Simulation summary

formula	symmetry	method	result	observed
Ta2MoBeB5	C2	DFT (r2SCAN)	density 10.46 g/cm³; energy above competing phases 72 meV/atom; cohesive energy 6.83 eV/atom; states at Fermi level 0.31 per eV per atom	-
RhOF	P2₁3	DFT (r2SCAN)	density 7.44 g/cm³; cohesive energy 4.29 eV/atom	-
Pb₂BI₇	P1	r2SCAN+rVV10	density 4.66 g/cm³; energy above competing phases 34 meV/atom; cohesive energy 2.70 eV/atom	-
NaLiH2	R-3m	DFT (PBE)	density 1.20 g/cm³; energy above competing phases 47 meV/atom; cohesive energy 2.07 eV/atom	-
cobalt phosphosulfide	P2₁3	DFT (r2SCAN)	density 5.13 g/cm³; energy above competing phases 16 meV/atom; cohesive energy 4.28 eV/atom	CoPS (pyrite-type derivative, tetragonal): density 5.08 g/cm³ (298 K, X-ray density)
KLiSi₂O₅	P2₁	DFT (r2SCAN)	density 2.57 g/cm³; energy above competing phases -16 meV/atom; cohesive energy 5.69 eV/atom	-
rock-salt LaSe	Fm-3m	DFT (r2SCAN)	density 6.36 g/cm³; cohesive energy 5.49 eV/atom; states at Fermi level 0.635 per eV per atom	cohesive energy 1062 kJ/mol, or 5.503 eV per atom (extrapolated to 0 K from high temperature, Knudsen effusion mass spectrometry)
RbCuCl₂	R3̄m	r2SCAN+rVV10	density 2.35 g/cm³; energy above competing phases 127 meV/atom; cohesive energy 3.25 eV/atom	-
ThHfSb	I4/mmm	r2SCAN+rVV10	density 11.15 g/cm³; energy above competing phases 35 meV/atom; cohesive energy 5.97 eV/atom; states at Fermi level 0.67 per eV per atom	-
cubic antiperovskite Sr₃BiN	-	r2SCAN+rVV10	density 5.74 g/cm³; energy above competing phases -173 meV/atom; cohesive energy 3.75 eV/atom	-
MgCu₃	Pmmn	DFT (r2SCAN)	density 6.86 g/cm³; energy above competing phases 57 meV/atom; cohesive energy 3.39 eV/atom; states at Fermi level 0.26 per eV per atom	-
HfSnS4	P-3m1	r2SCAN+rVV10	density 5.18 g/cm³; energy above competing phases 0 meV/atom; cohesive energy 4.91 eV/atom	-
BaTh₂As₃	P3̄m1	DFT (r2SCAN)	density 7.57 g/cm³; cohesive energy 5.35 eV/atom; states at Fermi level 0.33 per eV per atom	-
CaMgPd6	P4/mmm	DFT (r2SCAN)	density 9.04 g/cm³; energy above competing phases 34 meV/atom; cohesive energy 4.04 eV/atom; states at Fermi level 0.84 per eV per atom	-
LaPt2B2C	I4/mmm	DFT (r2SCAN)	density 11.53 g/cm³; energy above competing phases 20 meV/atom; cohesive energy 6.60 eV/atom; states at Fermi level 0.34 per eV per atom	-
CeRh3	Pm-3m	DFT (r2SCAN)	density 11.37 g/cm³; energy above competing phases -71 meV/atom; cohesive energy 5.73 eV/atom; states at Fermi level 0.78 per eV per atom	-